Calculated properties

Formula & Space group & Case & Theory & Remark & Result \\
\hline
zinc-blende aluminium arsenide & - & C$_{As}$ center, charge -1, defect conc. 1E20 cm-3, w/o free-carrier scattering & r2SCAN + T-matrix and Boltzmann transport & this method missed its lab check on dopants that give free carriers; the defect's scattering is probably a little low & lattice thermal conductivity κ$_{L}$ at room temperature for a boundary mean free path of 20 nm 6.89 W/m·K; lattice thermal conductivity κ$_{L}$ at room temperature for a boundary mean free path of 100 nm 15.1 W/m·K; lattice thermal conductivity κ$_{L}$ at room temperature for a boundary mean free path of 1000 nm 30.7 W/m·K \\
Ru(C6H6)(chd) adsorbed on Ru(0001) precovered with 1.3 chd per nm² & - & 1.59 nm² cell, chd: 1,3-cyclohexadiene & rev-vdW-DF2 & this method missed its lab check on clean surfaces; the search may have missed a lower arrangement of the layer & ΔE$_{ads}$ (negative for stable adsorption) -1.23 eV; shift in adsorption energy vs. the clean surface (positive if weaker) 0.53 eV \\
SrAg2Si2 & I4/mmm & - & HSE06 & not checked against measurements & ρλ along the a axis at constant λ 17.5 ×10⁻¹⁶ Ω m²; product of bulk resistivity and electron mean free path for current along c, with constant mean free path 12.7 ×10⁻¹⁶ Ω m²; ρλ averaged over directions at constant λ 15.5 ×10⁻¹⁶ Ω m² \\
Al-terminated θ-CuAl2(001) roughened by a half-monolayer strip of its own atoms between two straight steps & - & step spacing ≈ 12.0 Å, surface cell area 144 Å² & r2SCAN & not checked against measurements & fraction of reflected electrons with conserved in-plane wavevector 0.51; fraction of electrons reflected into a different band 0.40 \\
loss of one H atom from adsorbed CH$_{3}$OH to the Rh(211) surface, leaving CH$_{2}$OH* and H* & - & - & harmonic transition-state theory on rev-vdW-DF2 & this method missed its lab check on barriers & log10(k$_{1}$/s⁻¹), forward step, T = 200 °C 8.4; log10(k$_{1}$/s⁻¹), forward step, T = 300 °C 8.9; log10(k$_{1}$/s⁻¹), forward step, T = 400 °C 9.3; log10 of the reverse rate constant in s⁻¹ at 300 °C, per site at unit coverages 5.7; log10 of the reactive sticking coefficient at 300 °C -0.4 \\
the reaction cyclo[C(CHCH3)CHCHCHCH]* → cyclo[C(CHCH2)CHCHCHCH]* + H* on Si-terminated IrSi(011) (axes b < a < c) & - & - & harmonic transition-state theory on r2SCAN+rVV10//rev-vdW-DF2 & the same calculation in rev-vdW-DF2 missed its lab check on barriers & log10(k$_{1}$/s⁻¹), forward step, T = 200 °C 1.4; log10(k$_{1}$/s⁻¹), forward step, T = 300 °C 3.4; log10(k$_{1}$/s⁻¹), forward step, T = 400 °C 4.8; log10 of the reverse rate constant in s⁻¹ at 300 °C, per site at unit coverages 4.5; log10 of the reactive sticking coefficient at 300 °C 0.0 \\
tungsten cluster (n = 4) on a bare MgO(100) substrate & - & without surface reaction & PBEsol & the same calculation in r2SCAN+rVV10 missed its lab check; the flat form isn't level & energy of the heaped or upright form less the flat-lying form 0.32 eV \\
gas-phase reaction PF3 + H2O → PF2(OH) + HF & - & - & ωB97M(2)//PBE0-D3(BJ) & not checked against measurements & reaction enthalpy at 298 K 18.3 kJ mol⁻¹ \\